Calculated properties

Formula & Case & Method & Result \\
\hline
gaseous SbFCl2 & - & PBE0-D3(BJ) & Sb-F bond distance, center to ligand 1.898 angstrom; Sb-Cl bond distance, center to ligand 2.327 angstrom; intrinsic atomic orbital (IAO) charge of the central Sb atom 1.30 e; atoms-in-molecules (AIM) charge of the central Sb atom 1.79 e \\
gaseous SbFCl & name: chlorofluoroantimony & ωB97X-D3(BJ) & Sb–F interatomic distance 1.911 angstrom; Sb–Cl interatomic distance 2.318 angstrom; θ(Cl–Sb–F) 96 degrees \\